Simulation summary

Q: What does PBEsol give for ZnSnS₃ in R3̄?
A: The lowest optical phonon at the zone centre (negative if imaginary) is 65.01 cm⁻¹, the mean electronic relative permittivity is 7.964 and the long-wavelength refractive index (mean over directions) is 2.822.

Q: What does PET-OMAD-S+D3(BJ) (machine-learned potential) give for Na₅AuCl₄ in C2/m?
A: The lowest optical phonon at the zone centre (negative if imaginary) is 48.28 cm⁻¹.

Q: What does PET-OMat-S (machine-learned potential) give for Ti₃Ru₄Ni₂Al₃ in P3̄m1 (ordered P3̄m1 structure with 67% unlike-atom pairs)?
A: The lowest optical phonon at the zone centre (negative if imaginary) is 95.16 cm⁻¹.

Task: estimate the PBEsol result for WMo₂Ni in R3̄m.
Answer: lowest optical phonon at the zone centre (negative if imaginary) -29.40 cm⁻¹

Q: What does r2SCAN+D3(BJ) give for C₂₉H₂₃OP in Cc (at a pressure of 2 GPa)?
A: The lowest optical phonon at the zone centre (negative if imaginary) is 38.94 cm⁻¹.

Q: What does SevenNet-l3i5+D3(BJ) (machine-learned potential) give for HfS₂O₆ in P3̄m1?
A: The lowest optical phonon at the zone centre (negative if imaginary) is -56.99 cm⁻¹.

Q: What does PET-OMat-S (machine-learned potential) give for Zr₂CuGa₃ in R3̄m?
A: The lowest optical phonon at the zone centre (negative if imaginary) is 85.59 cm⁻¹.

Q: What does PBEsol give for NaSc₂AsO₆ in R3?
A: The lowest optical phonon at the zone centre (negative if imaginary) is 138.0 cm⁻¹, the mean electronic relative permittivity is 4.204, the long-wavelength refractive index (mean over directions) is 2.050 and the birefringence (extraordinary less ordinary index) is -0.050.

Q: What does PET-OMAD-S (machine-learned potential) give for Al₃B₅Sb₅As₃ in P3m1?
A: The lowest optical phonon at the zone centre (negative if imaginary) is 28.18 cm⁻¹.

Task: estimate the PET-OMat-S (machine-learned potential) result for LaYAl₂ in Fm3̄m.
Answer: lowest optical phonon at the zone centre (negative if imaginary) 140.4 cm⁻¹

Q: What does PBEsol give for LaSO in Cmce (shear strain of +3.6% between the [100] and [001] directions)?
A: The lowest optical phonon at the zone centre (negative if imaginary) is 59.84 cm⁻¹, the mean electronic relative permittivity is 6.074 and the long-wavelength refractive index (mean over directions) is 2.465.

Q: What does PBEsol give for BaMgS2 in Pmmn?
A: The lowest optical phonon at the zone centre (negative if imaginary) is 56.70 cm⁻¹, the mean electronic relative permittivity is 5.191 and the long-wavelength refractive index (mean over directions) is 2.278.